Computed values

formula	space group	system	method	surface energy [J/m2]
hexagonal PdAg(112̄0) surface	P6̄m2	4.2 Å film	EAM (force field)	1.43